## AgAuGa2Mg2Zr (space group P2/m)
GGA-PBEsol results
remark: doubtful
absorption index k at 589 nm: 2.794

## B4MoNbTa2 (space group Amm2)
r²SCAN results
remark: doubtful: two programs disagree under PBEsol
absorption index k at 589 nm: 3.260
absorption index k at 193 nm: 2.376